{"formula": "single interstitial Au atom in a-As₂Se₃", "case": "total charge -1, E_F halfway between the band edges, sample mean over cells with the metal at each cell's lowest-energy site", "xc": "r2SCAN+rVV10 on r2SCAN geometries", "remark": "not checked against measurements; a learned potential made the glass; the guest binds to a flaw of the glass in some cells", "solution energy referenced to bulk Au [eV]": 0.04, "solution energy with a gas-phase Au atom as reference [eV]": -3.78}
{"formula": "interfacial Ge dangling bond (O₂Ge back-bonds) at the Ge(001)/GeO₂ interface, structural model 2", "case": "depth in a-GeO₂ = 1.2 Å, relative to interface 1", "xc": "HISS", "remark": "one site in one model; a metastable level in HSE06; the same calculation in HSE06 missed its lab check", "(+1/0) charge transition level above the Ge VBM [eV]": 0.75, "(0/-1) charge transition level above the Ge VBM [eV]": 0.66}
{"formula": "α-Al₂O₃", "case": "substitutional Fe impurity at the Al site (Fe_Al), charge +1, spin 1, about C1 symmetry, nucleus: O with 3 Al at 1.88 to 2.02 Å and 1 Fe at 1.90 Å, 1.9 Å from the atom with the most spin", "xc": "DD-PBE0 on HSE06 geometries", "a_iso(¹⁷O) [MHz]": -0.66, "anisotropic ¹⁷O hyperfine coupling constant b (A∥ = a + 2b) [MHz]": 4.30, "¹⁷O quadrupole coupling constant [MHz]": -4.39, "spin density integrated over the atom's Voronoi cell [electrons]": -0.023}
{"formula": "tetragonal (P42/nmc) ZrO2 with Sr on 9.38% of the cation sites and compensating vacancies on 4.69% of the O sites", "case": "stress-free, one quasi-random Zr29Sr3O61 cell", "xc": "r2SCAN+rVV10", "remark": "the tetragonal cell is distorted, and is tetragonal only on average; the cell is held, and may deform if free; nearer to cubic than to tetragonal", "effective polar optical phonon frequency [cm⁻¹]": 258}
{"formula": "the reaction SiClN(CH3)2* → N(CH3)2* + SiCl* on Si-terminated PtSi(011) (axes b < a < c)", "xc": "rev-vdW-DF2", "r(N···Si) of the scissile bond in the transition structure [angstrom]": 2.74, "ν_imag of the transition state (magnitude, slab frozen) [cm⁻¹]": 102, "transition-state net Bader charge of the adsorbate [e]": -0.15, "change in forward activation energy on including zero-point energy [eV]": -0.05}
{"formula": "solid Pt(C10H5F7NO)2 (C10H5F7NO has SMILES [O-]C(=Cc1ccccn1)C(F)(F)C(F)(F)C(F)(F)F)", "case": "P21/c molecular solid, 2 f.u. in each primitive cell, hypothetical packing borrowed from the analogous palladium compound", "xc": "rev-vdW-DF2", "mean distance between bonded platinum and oxygen atoms [angstrom]": 2.002, "mean distance between bonded platinum and nitrogen atoms [angstrom]": 2.039, "shortest intermolecular fluorine–hydrogen contact distance [angstrom]": 2.41, "shortest intermolecular carbon–hydrogen contact distance [angstrom]": 2.79, "minimum intermolecular C–C distance [angstrom]": 3.41, "shortest intermolecular platinum–carbon contact distance [angstrom]": 3.57}
{"formula": "bond scission of adsorbed SiF₃N(CH₃)₂ that gives N(CH₃)₂* and SiF₃* on the Si-terminated (110) surface of Mo₃Si", "xc": "r2SCAN+rVV10//rev-vdW-DF2", "remark": "the same calculation in rev-vdW-DF2 missed its lab check; DFT didn't follow the whole path", "activation energy from the adsorbed reactant [eV]": 0.33, "transition-state energy referenced to the vapor-phase reactant [eV]": -0.36}
{"formula": "a vacancy of Se beside a vacancy of Se across the layer in free-standing monolayer 1T-HfSe2", "xc": "HSE", "remark": "a shallow level, mostly set by the cell's size; depends on the cell's size; such values missed their lab check", "(2+/+) CTL above the VBM [eV]": 0.86, "(2+/+) CTL below the CBM [eV]": 0.50, "(+2/+1) transition level referenced to vacuum [eV]": -5.27, "(+/0) CTL above the VBM [eV]": 1.16, "(+/0) CTL below the CBM [eV]": 0.20, "(+1/0) transition level referenced to vacuum [eV]": -4.98}
{"formula": "O vacancy with 2 La in place of 2 Hf beside it near the interface of monoclinic HfO2(001) on amorphous SiO2", "case": "0.7 Å from interface 1, on the monoclinic HfO₂ side", "xc": "HSE", "remark": "one site in one model; this method missed its lab check", "thermodynamic transition level ε(+2/0) referenced to the valence band maximum of monoclinic HfO₂ [eV]": 0.53, "thermodynamic transition level ε(0/-1) referenced to the valence band maximum of monoclinic HfO₂ [eV]": 5.30, "thermodynamic transition level ε(-1/-2) referenced to the valence band maximum of monoclinic HfO₂ [eV]": 5.63}
{"formula": "a-InGaZnO (In:Ga:Zn = 1:4:1)", "case": "Ga atom (bonded to 5 O; 3.64 Å from the defect) at an O vacancy holding one H (charge -1; as H on metal; the missing O was bonded to 3 Ga; nearest metals Ga at 1.8 Å, Ga at 2.2 Å, Ga at 2.4 Å, Ga at 2.8 Å and Zn at 3.2 Å)", "xc": "LAK on r2SCAN geometries", "remark": "such values missed their lab check; a learned potential made the glass; it may ionize in a larger cell; metals trap two of the electrons, and in HSE06 such forms are almost never as stable as charge +1", "⁷¹Ga C_Q [MHz]": 7.0}
{"formula": "amorphous WO₃, OH coverage 4.1 nm⁻² (native WOx model)", "case": "reaction O-H* + Hf(NMe2)4 → O-Hf(NMe2)3* + HNMe2 (Hf(NMe2)4 = tetrakis(dimethylamido)hafnium) at a full inhibitor layer of acetic acid (bound by AcOH + OH* → C2H3O2* + H2O; 3.4 per nm²), 1.46 nm² periodic slab model", "xc": "rev-vdW-DF2//r2SCAN+rVV10", "remark": "not checked against measurements; from a constrained structure, not a true saddle; may be too low, as electrons probably enter the slab's coarsely sampled conduction band; one patch of a glass that a learned potential made; the true top may be higher", "transition-state energy relative to the separated reactants [eV]": -0.64, "E_a from the adsorbed state [eV]": 0.74, "transition-state destabilization by the inhibitor (positive if raised), inhibited minus uninhibited surface at their respective best sites [eV]": 0.46}
{"formula": "fcc Cu(111)/Cl (3 atoms/nm²)/fcc Cu(111) interface", "case": "written bottom/top, close-packed rows ∥, the two leads aligned with each other", "xc": "LAK + Landauer transport", "remark": "the same calculation in r2SCAN missed its lab check on sharp joins of pure metals; an idealized interface", "area-normalized resistance [fΩ m²]": 0.411, "mean electron reflection probability [%]": 31.5, "conductance per area from the Landauer formula [×10¹⁵ S/m²]": 0.7661}
{"formula": "gaseous RuF3", "case": "name: ruthenium trifluoride", "xc": "PBE0-D3(BJ)//ωB97X-D3(BJ)", "remark": "not checked against measurements; a ground state's spin is unsure", "adiabatic ionization potential [eV]": 10.60}
{"formula": "intermediate species in the vapor-phase ligand exchange of BBr₃ with BH₃ producing BHBr₂ and BH₂Br", "case": "singlet, with both the reactant and the product bonds", "xc": "ωB97X-D3(BJ)", "molar entropy at 298 K and 1 bar referenced to the isolated reactants [J/(mol K)]": -141.2, "d(B–B) of the additional bond between the reactants [angstrom]": 2.02, "B-B Mayer index, additional bond between the reaction partners": 0.25, "Hirshfeld partial charge summed over the first reactant's atoms [e]": 0.04}
{"formula": "GaN", "case": "F–F defect pair (Fᵢ–F_N), charge state +1", "xc": "r²SCAN", "remark": "such values missed their lab check, which had only other elements", "ΔE_B(Ga 2p) w.r.t. perfect bulk (initial-state approx., 1 atom, 3.8 Å from defect center) [eV]": 0.32}
{"formula": "trisilylamine adsorbed on Si0.5Ge0.5(100)-(2×1), with one Cl on each dimer atom", "case": "coverage 0.82 per nm², intact", "xc": "RPBE-D3//r2SCAN+rVV10", "remark": "not checked against measurements; one random arrangement of the alloy; at best metastable, as a reacted form is lower in r2SCAN+rVV10", "adsorption energy E_ads (negative = exothermic) [eV]": -0.29}
{"formula": "gas-phase dissociative ionization e⁻ + InMe(NH2) → In(NH2)⁺ + CH3 + 2 e⁻", "xc": "B2GP-PLYP-D3(BJ)//ωB97X-D3(BJ)", "remark": "not checked against measurements", "thermochemical onset at 0 K [eV]": 8.55}
{"formula": "TiSi", "sg": "Pnma, no. 62", "case": "substitutional Cu impurity at the Si site (Cu_Si)", "xc": "r²SCAN", "remark": "not checked against measurements", "defect formation energy relative to the lowest-energy Cu site at the Ti-rich limit where a native defect becomes spontaneous [eV]": 0.00, "defect formation energy relative to the lowest-energy Cu site at the Si-rich limit where a native defect becomes spontaneous [eV]": 2.44, "E_f − E_f,min for Cu sites at mid-range chemical potentials [eV]": 0.00}
{"formula": "Ni₃Si", "sg": "Pm3̄m, no. 221", "case": "O at a vacancy trap on the Si sublattice, nearest neighbors of O: 4 Ni", "xc": "RPBE on rescaled r2SCAN geometries", "remark": "not checked against measurements", "ZPE-uncorrected E_bind(O_i–vacancy) with attraction taken as positive [eV]": 1.28, "E_b(O–vacancy) for interstitial O (positive = bound, incl. r²SCAN ZPE) [eV]": 1.32}
{"formula": "dried amorphous SiO2, with strained, exposed Si and 1.4 free OH per nm²", "case": "C atom (in C7H5CoO2; bonded to O and Co, and to O of the surface) of reacted CoCp(CO)2 (inserted into a surface Si-O bond), coverage 0.69 per nm²", "xc": "PBEsol ΔSCF on r2SCAN+rVV10 geometries", "remark": "its lab check passed, but had no case like this; one small patch, and a learned potential made the glass; the surface is metastable, as it has a lower form; other products may be lower", "C 1s binding energy (referenced to the vacuum level of the adsorbate-free surface, calibrated to one measured line) [eV]": 293.58}
{"formula": "bare ruthenium(0001)", "case": "reaction Ru(tmm)(CO)3 → Ru(tmm)(CO)2* + CO* (Ru(tmm)(CO)3 = tricarbonyl(trimethylenemethane)ruthenium) at a full inhibitor layer of butylamine (bound by BuNH2 → C4H10N* + ½ H2; 2.5 per nm²), 1.57 nm² periodic slab model", "xc": "r2SCAN+rVV10", "remark": "not checked against measurements; from a constrained structure, not a true saddle; the inhibitors move aside, over an unknown barrier; the top may be a constrained point on the way into the layer", "transition-state energy relative to the separated reactants [eV]": 0.29, "transition-state destabilization by the inhibitor (positive if raised), inhibited minus uninhibited surface at their respective best sites [eV]": 4.23}
{"formula": "amorphous InGaZnO₄ (a-InGaZnO₄)", "case": "Zn atom (bonded to 4 O; 3.30 Å from the defect) at an O vacancy (charge 0; the missing O was bonded to 1 In and 3 Zn; nearest metals Zn at 1.6 Å, In at 1.7 Å, Zn at 1.8 Å, Zn at 2.8 Å and Zn at 3.3 Å)", "xc": "r²SCAN", "remark": "not checked against measurements; a learned potential made the glass; includes a lasting rearrangement of the glass; with the core hole its sign may differ", "ΔE_B(Zn 1s, initial state) with respect to the pristine-film Zn average [eV]": -0.02, "Zn 1s BE shift (initial state only, same atom, defective minus pristine) [eV]": -0.04}
{"formula": "clean Ge(100)-p(2×2) surface with asymmetric dimers", "case": "C atom (in C2H6N; bonded to 3 H and N; one of 2 alike) of the adsorbed product of the step SiMe3(NMe2) → SiMe3* + NMe2*, 0.78 nm⁻² coverage", "xc": "r2SCAN on r2SCAN+rVV10 geometries", "remark": "the product may have lower forms", "Bader charge on C in the ground state [e]": 0.41, "net Bader charge of the core-ionized carbon atom, core-hole charge included [e]": -0.76, "adsorbate's uptake of Bader electrons in response to core ionisation (overstates the charge transfer)": 0.18, "full span of initial-state C 1s XPS shifts within the set of like atoms (highest − lowest) [eV]": 0.10}
{"formula": "gas-phase ion-pair formation e⁻ + Mo(CO)5(CNMe) → Mo(CO)4(CNMe)⁻ + CO⁺ + e⁻", "case": "CNMe: methyl isocyanide", "xc": "B2GP-PLYP-D3(BJ)//ωB97X-D3(BJ)", "remark": "not checked against measurements", "thermochemical onset at 0 K [eV]": 14.31}